Simulation summary

compound	system	method	remark	result
wurtzite GaN with In on 16.7% of the cation sites	(0001) film at +1% biaxial strain, one quasi-random Ga40In8N48 cell	DFT-PBEsol	not checked against measurements	square of the thickness-mode electromechanical coupling factor k<sub>t</sub> 2.6 %
OH-terminated amorphous SiO<sub>2</sub> (4.1 OH nm⁻²)	reaction O-H* + Ru(tmm)(CO)3 → O-Ru(CO)3(tmm·H)* (Ru(tmm)(CO)3 = tricarbonyl(trimethylenemethane)ruthenium) at a full inhibitor layer of benzotriazole (bound by benzotriazole + OH* → C6H4N3* + H2O; 2.1 per nm²), 1.45 nm² cell, gas at 10 Pa	transition-state theory on HSE06-D3(BJ)//r2SCAN+rVV10	not checked against measurements; one patch of a glass that a learned potential made; the product can fall back, so it assumes a further step that takes 1 s; the slab has a lower form; with estimated vibrations	base-10 logarithm of the per-site net rate in s⁻¹ at 150 °C, assuming no competing reactions -10.1; base-10 logarithm of the per-site net rate in s⁻¹ at 250 °C, assuming no competing reactions -9.2; base-10 logarithm of the per-site net rate in s⁻¹ at 350 °C, assuming no competing reactions -10.0
yttrium atom replacing sulfur in a free-standing 2H-MoS<sub>2</sub> monolayer	-	DFT-HSE06	-	equilibrium charge state at midgap 0.00 e; maximum stable charge state 1 e; lower end of the range of stable charges -1 e
gas-phase dissociation Mo(iPrCp)2H2⁻ → Mo(iPrCp)2H⁻ + H	-	ωB97M-V//ωB97X-D3(BJ)	not checked against measurements; the ion is at best metastable	ΔE of dissociation at 0 K 1.68 eV